First-principles data

monoclinic Li2AlCrO4 (C2/m, #12); PBEsol+U+V (U and V by linear response); maximum atomic moment m_max within PBEsol+U+V: 2.46 Bohr magnetons
tetragonal CoF2 (P42/mnm, #136), element: Co; PBEsol+U+V (U and V by linear response); maximum atomic moment m_max within PBEsol+U+V: 2.62 Bohr magnetons
FeF3 (Im-3), element: Fe; PBEsol+U+V (U and V by linear response); maximum atomic moment m_max within PBEsol+U+V: 3.98 Bohr magnetons
rhombohedral CoTiO3 (R3c, #161), element: Co; PBEsol+U+V (U and V by linear response); maximum atomic moment m_max within PBEsol+U+V: 2.58 Bohr magnetons
monoclinic Li2NiMnO4 (P2, #3), element: Mn; PBEsol+U+V (U and V by linear response); maximum atomic moment m_max within PBEsol+U+V: 2.88 Bohr magnetons
monoclinic MnCrCl6 (C2, #5), element: Mn; PBEsol+U+V (U and V by linear response); maximum atomic moment m_max within PBEsol+U+V: 4.02 Bohr magnetons
K2CoGaO4 (C2), element: Co; PBEsol+U+V (U and V by linear response); maximum atomic moment m_max within PBEsol+U+V: 2.72 Bohr magnetons
orthorhombic Pb2FeTaO6 (Amm2, #38), element: Fe; PBEsol+U+V (U and V by linear response); maximum atomic moment m_max within PBEsol+U+V: 3.85 Bohr magnetons
Li2NiTcO4 (P2/m), element: Tc; PBEsol+U+V (U and V by linear response); maximum atomic moment m_max within PBEsol+U+V: 1.69 Bohr magnetons
MnTcO3 (R3c), element: Tc; PBEsol+U+V (U and V by linear response); maximum atomic moment m_max within PBEsol+U+V: 4.13 Bohr magnetons
scacchite (MnCl2) (R-3m), element: Mn; PBEsol+U+V (U and V by linear response); maximum atomic moment m_max within PBEsol+U+V: 4.52 Bohr magnetons
rhombohedral LiNiF3 (R3c, #161), element: Ni; PBEsol+U+V (U and V by linear response); maximum atomic moment m_max within PBEsol+U+V: 1.73 Bohr magnetons
monoclinic Ac2CoMnO6 (C2/m, #12), element: Mn; PBEsol+U+V (U and V by linear response); maximum atomic moment m_max within PBEsol+U+V: 2.95 Bohr magnetons
Ca2Mn3O8 (C2/m), element: Mn; PBEsol+U+V (U and V by linear response); maximum atomic moment m_max within PBEsol+U+V: 2.81 Bohr magnetons
Mn3O4 (I41/amd), element: Mn; PBEsol+U+V (U and V by linear response); maximum atomic moment m_max within PBEsol+U+V: 4.07 Bohr magnetons
Li3FeIn2O6 (C2/m); PBEsol+U+V (U and V by linear response); maximum atomic moment m_max within PBEsol+U+V: 3.96 Bohr magnetons